r²SCAN predicts that monoclinic Bi2MnHfS6 [C2/m, no. 12] has a maximum local moment m_max of 4.27 μ_B, a μ_0M_s of 0.00 T and an energy by which FM order is favored over the best competing order of -13 meV per magnetic atom.